DFT results

r2SCAN gives monoclinic CuMnS2 (Cm, monoclinic) a states at the Fermi level of 0.31 per eV per atom.

r2SCAN predicts that hexagonal Sr2Cu6As3 (P-62m, hexagonal) has a states at the Fermi level of 0.24 per eV per atom.